monoclinic HfO2(001) between TaN(001) electrodes, Ta atom (bonded to 5 N at 2.29 to 2.37 Å, 1 Ta at 2.82 Å and 1 Hf at 3.16 Å; in the electrode's outer plane) in a stack by LAK ΔSCF on r2SCAN geometries (remark: atoms' shifts narrowly missed their lab check; one small model of the interface; the stack has a lower, rebuilt form) -> Ta 4f core-level shift relative to the free TaF5 molecule (solid BE from EF, molecular BE from E_vac) -12.19 eV, shift in Ta 4f binding energy from its average over the electrode's interior tantalum atoms -0.32 eV